| Formula | Space group | Functional | Result |
|---|---|---|---|
| CaLa2VO6 | P21/c | r2SCAN+U | mean on site force constant (Ca) 191 N/m; mean on site force constant (La) 177 N/m; mean on site force constant (V) 331 N/m; mean on site force constant (O) 153 N/m |
| Ti3P-type Nb3Si | P42/n | r²SCAN | mean on site force constant (Nb) 188 N/m; mean on site force constant (Si) 216 N/m |
| Li3VO4·6H2O | R3 | r²SCAN | mean on site force constant (Li) 72 N/m; mean on site force constant (V) 823 N/m; mean on site force constant (O) 394 N/m; mean on site force constant (H) 228 N/m |
| Ru<sub>7</sub>IrO<sub>16</sub> | #71 | r²SCAN | mean on site force constant (Ru) 460 N/m; mean on site force constant (Ir) 632 N/m; mean on site force constant (O) 257 N/m |